Computed values

When Na4Y2ScInS8 in C2/m is calculated with PBEsol, the energy of formation is -1.62 eV per atom.
When LaAgPb in P6$_3$mc, #186 is calculated with PBEsol, the energy of formation is -0.53 eV per atom.
We ran HSE06 on BaCd$_2$Pd in Cmcm, #63 (remark: doubtful: it includes the strain energy of another functional's geometry) and found that its energy of formation is -0.55 eV per atom.
When PbHg3S4 in P-43m is calculated with PBEsol, the energy of formation is -0.18 eV per atom.
When Ca$_2$TaHfO$_6$ in R3, #146 is calculated with MACE-MPA-0 (machine-learned potential), the energy of formation is -3.25 eV per atom.
We ran HSE06 on Ta$_7$Mo in Pmmm, #47 (remark: doubtful: it includes the strain energy of another functional's geometry) and found that its energy of formation is -0.06 eV per atom.
When Al$_3$TeSe$_2$ in C2/m, #12 is calculated with LDA (remark: doubtful: it includes the strain energy of another functional's geometry), the energy of formation is -0.56 eV per atom.
When Y$_2$VAsO$_8$ in I$\bar{4}$, #82 is calculated with PBEsol, the energy of formation is -2.79 eV per atom.
We ran WC on SrCuSF in P4/nmm, #129 (remark: doubtful: it includes the strain energy of another functional's geometry) and found that its energy of formation is -2.13 eV per atom.
When MoNi$_5$Si$_6$ in P4mm, #99 is calculated with PBEsol, the energy of formation is -0.49 eV per atom.
When CoAsO$_4$ in C2/m, #12 is calculated with mBEEF (remark: doubtful: it includes the strain energy of another functional's geometry), the energy of formation is -1.39 eV per atom.
We ran SevenNet-l3i5 (machine-learned potential) on CuInSe2 in R-3m and found that its energy of formation is -0.27 eV per atom. Experimentally, CuInSe2 (I-42d) has a formation enthalpy of -200 kJ/mol, or -0.52 eV/atom.